Simulation summary

compound	symmetry	case	method	result
Hf4TaMo3Ge4	Pm	-	r2SCAN	density 11.81 g/cm³; nearest-neighbor distance averaged over all atoms 2.635 Å; lattice parameter a 6.980 Å; lattice parameter b 3.547 Å; unit-cell edge length c 8.369 Å; β (conventional cell) 90.25 °
Ga1 In1 Sr1 Zn2(010) surface	Imm2, no. 44	8.7 Å thin film	PBEsol	E_surf 0.91 J/m²